DFT-HSE06 predicts that the (101) surface plane of Nb4WSi3 (space group No. 140) (6.7 Å thick film) has a density of states within about 0.2 eV of the Fermi level of 0.454 states/eV per atom. GFN1-xTB (tight binding) gives Ag substituting for Pt (Ag(Pt)) (site 2 of 3) in PtS (space group No. 84) (1/16 substitution) a calculated gap between filled and empty levels of 0.000 eV. DFT-r2SCAN predicts that As substituting for N (As(N)) (next to 3 Ca, 2 Hf and 1 Zr) in Ca3HfZr2N6 (space group No. 12) (1/18 substitution) has a lattice constant a of 14.88 Å, a lattice constant b of 3.342 Å, a lattice constant c of 6.861 Å, a mean distance from the doped site to its 6 nearest neighbours of 2.578 Å and a change in volume per atom of 3.924 %. WC predicts that LaMnIn5 (space group No. 123) has a density of states within about 0.4 eV of the Fermi level of 0.594 states/eV per atom, a spin polarisation near the Fermi level of -26.58 % and a largest spin moment on one atom of 3.063 μB. PET-OMat-S (machine-learned potential) predicts that a neutral Cr monovacancy (V(Cr)) (site 1 of 3) in Ti3Cr3CN5 (space group No. 156) (vs. pure elements, 48 atoms/cell) (remark: not the ground state) has a formation energy of 2.35 eV. DFT-r2SCAN gives the (11-20) surface plane of TaAlN2 (space group No. 156) (6.2 Å thick film) an ionization energy of 3.78 eV. DFT-r2SCAN gives ordered InTe0.5S2.5 (space group No. 1) a lattice constant a of 6.735 Å, a lattice constant b of 6.739 Å, a lattice constant c of 6.822 Å, a density of 3.709 g/cm³, a mean distance to the nearest neighbour of 2.416 Å and a mean distance from In to its 4 nearest neighbours of 2.511 Å. DFT-PBEsol predicts that Ir2NiCu2Al5 (space group No. 38) has an elastic Debye temperature of 339.8 K. MS0 gives GeI2 (space group No. 186) a hole mass (harmonic mean over directions) of 1.424 m_e. DFT-HSE06 predicts that the (100) surface of Y2HfGa2 (space group P4/mbm) (14.5 Å film) has a work function of 3.22 eV. TPSS predicts that an atomically thin sheet of HgTeSe2 (space group No. 12) (5 ML) has an ionization energy of 4.98 eV. DFT-r2SCAN predicts that the (110) surface of Pt5Cu (space group P4/mmm) (3.9 Å film) has a surface energy of 2.08 J/m². PET-OMat-S (machine-learned potential) gives Y2Co3Al (space group No. 166) a formation energy of -0.30 eV per atom. DFT-r2SCAN predicts that Ti4C3As (space group No. 194) has a lattice constant a of 3.141 Å and a lattice constant c of 21.91 Å. DFT (LDA) gives an atomically thin sheet of HoSI (space group No. 59) (1-layer-thick film) a largest spin moment on one atom of 3.979 μB. DFT-r2SCAN predicts that the (010) surface plane of Sr4Ca3Zn2 (space group No. 12) (8.5 Å thick film) has a mean distance to the nearest neighbour of 3.210 Å, a distance between the film's outermost nuclei of 6.838 Å and a shortest distance between two atoms of 2.963 Å. LDA+U predicts that the (010) surface plane of Cu2O3 (space group No. 43) (5.9 Å thick film) (remark: doubtful: it includes the strain energy of another functional's geometry) has a surface energy of 1.64 J/m². DFT (LDA) gives a neutral H interstitial (H(i)) in Zn2CdTe3 (space group No. 36) (vs. pure elements, 36 atoms/cell) (remark: doubtful: it includes the strain energy of another functional's geometry) a formation energy of 1.50 eV. HSE06@PBE predicts that the (11-20) surface plane of AgF2H (space group No. 166) (9.2 Å thick film) has an ionization energy of 7.48 eV. r2SCAN+D3(BJ) gives a sheet of W2S3Te (space group C2/m) (1 layer) a formation energy of -0.65 eV per atom. SCAN+rVV10 gives a neutral N vacancy in Ta2MoN3 (space group P-62m) (36-atom cell) a density of states within about 0.4 eV of the Fermi level of 0.414 states/eV per atom. rev-vdW-DF2 gives ordered Sb2Se0.5Te2.5 (space group No. 160) a calculated gap between filled and empty levels of 0.124 eV. DFT-PBEsol predicts that the (101) surface plane of SrNi2Ge2 (space group No. 139) (3.8 Å thick film) (remark: doubtful) has a density of states within about 0.2 eV of the Fermi level of 0.377 states/eV per atom. PBEsol+DMFT predicts that Rh2Ni2AsP (space group No. 99) has a largest lasting moment of a d shell in the paramagnet of 0.034 μB and a largest instantaneous moment of a d shell of 1.194 μB.